- lutetium-doped GaN, hexagonal BN-like polymorph with planarity enforced, 33.3% cation-site doping, epitaxially strained to the (0001) plane of the wurtzite phase at -3% biaxial strain, single Ga32Lu16N48 SQS: HSE06 on r²SCAN+rVV10 geometries (remark: not checked against measurements) E_VBM − E_VBM(wurtzite film), aligned at the anions 0.60 eV, conduction band offset (this phase's CBM minus the wurtzite film's, aligned on the anions) -0.53 eV
- layered hexagonal (held flat) GaN with Mg on 16.7% of the cation sites and Ti on 16.7% of the cation sites, clamped to the wurtzite phase's (0001) plane at +2% biaxial strain, one quasi-random Ga32Mg8Ti8N48 cell: HSE06 on r²SCAN+rVV10 geometries (remark: not checked against measurements) E_VBM − E_VBM(wurtzite film), aligned at the anions 0.47 eV, conduction band offset (this phase's CBM minus the wurtzite film's, aligned on the anions) -0.27 eV